At the DFT-r2SCAN level, orthorhombic CeMoN<sub>2</sub> (space group Pnma, no. 62) (remark: +1.18 eV and +0.75 eV on other faces) shows a r²SCAN adsorption energy difference ΔE_H − ΔE_OH of 0.91 eV.

At the DFT-r2SCAN level, tetragonal ZrTiPd (space group P4/nmm, no. 129) (slab: large) (remark: +1.54 eV and +1.52 eV on other faces) shows a r²SCAN adsorption energy difference ΔE_H − ΔE_OH of 1.02 eV.